compound; symmetry; case; functional; remark; result
Zr₂PdH₂; I4/mmm, no. 139; -; SevenNet-0 (machine-learned potential); without LO-TO splitting; top zone-centre optical mode 1162 1/cm
Ba₂CaZn₃O₃S₃; R3, no. 146; -; r2SCAN; -; ΔHf -2.01 eV per atom
Mg2SSe; R-3m; +0.5% biaxial strain in the (0001) plane; GW (G0W0 from PBE); -; computed band gap 3.29 eV
Ta4Cr3; P6/mmm; -; BEEF-vdW; -; bulk modulus K 220 GPa
SrAl₂P₂; P6₃/mmc, no. 194; -; PBEsol+D3; -; volume per atom 22.1 Å^3/atom
LaRh2AsP; I4mm; -; PBEsol; -; bulk modulus K 113 GPa
TaHfSi; Fmmm, no. 69; -; vdW-DF3-opt1; -; ΔHf -0.64 eV per atom
InGa₄AlP₆; P3m1, no. 156; -; r2SCAN+SOC; -; hole eff. mass (directional harmonic avg.) 0.350 m₀